Task: estimate the GGA-PBEsol result for the point defect Pt_Au (site 4 of 4) in Au4In3Sn3 (P3m1, #156) (8.33% Pt).
Answer: D(E) averaged from about 0.4 eV below to about 0.4 eV above E_F 0.350 states/eV per atom